crystal; system; theory; remark; result
an intermediate of the gas-phase ligand exchange TaF5 + AlI3 → TaF4I + AlFI2; singlet, with both the old and the new bonds; ωB97X-D3(BJ); -; "Ta-F distance (bond that the reaction breaks) 2.09 Å; Ta-F Mayer bond order (bond that the reaction breaks) 0.45; Al-I distance (bond that the reaction breaks) 2.60 Å; Al-I Mayer bond order (bond that the reaction breaks) 0.69; Ta-I distance (bond that the reaction forms) 2.86 Å; Ta-I Mayer bond order (bond that the reaction forms) 0.66"
aqueous cleavage of the Si-H bond of Si(OSiH3)(SiH3)2-H (a cluster model of silicon's native oxide) by F⁻; 3 further explicit waters, etchant at 1 mol/L, associative path; ωB97M-V/C-PCM//B3LYP-D4; "this method missed its lab check; the change with temperature is unreliable"; log10 of the Eyring rate per bond in s⁻¹ (80 °C, 1 mol/L of etchant) -2.0